First-principles data

Q: What does MACE-MPA-0+D3(BJ) (machine-learned potential) give for BiTaO₄ (P1̄)?
A: The enthalpy of formation is -2.5 eV per atom.

Q: What does rVV10 give for InBiS (C2/m)?
A: The enthalpy of formation is -0.4 eV per atom.

Q: What does DFT-LDA give for HfRhPtIn (I4̄m2) (remark: doubtful: it includes the strain energy of another functional's geometry)?
A: The enthalpy of formation is -0.8 eV per atom.

Q: What does r2SCAN+SOC give for CsCuBr₃ (I4/mmm) (remark: doubtful: it includes the strain energy of another functional's geometry)?
A: The enthalpy of formation is -1.2 eV per atom.

Q: What does PET-MAD-S 1.6 (machine-learned potential) give for La5Ag4Cu (P4/mmm)?
A: The enthalpy of formation is -0.2 eV per atom.

Q: What does PET-OMAD-S (machine-learned potential) give for Ba₂In₂Bi₂P (C2/m)?
A: The enthalpy of formation is -0.6 eV per atom.

Q: What does AM05 give for NiV₂S₄ (C2/m) (remark: doubtful: it includes the strain energy of another functional's geometry)?
A: The enthalpy of formation is -0.9 eV per atom.

Task: estimate the RPA@r2SCAN result for MoSiGe (P3₂12).
Answer: enthalpy of formation -0.2 eV per atom